Computed values

compound, space group, method, result
PbFeO(BO3), No. 62, "MS2, Reuss's bound, as under hydrostatic pressure", bulk elastic modulus 73 GPa
Tl-2212 (Tl2Ba2CaCu2O8), -, PBE, formation enthalpy -1.50 eV atom⁻¹